Task: estimate the BEEF-vdW against the same structure result for triclinic KBS2O8 (P1) (compare: structure).
Answer: ΔE(BEEF-vdW) vs. the trial's reported lower-lying structure 57 meV atom⁻¹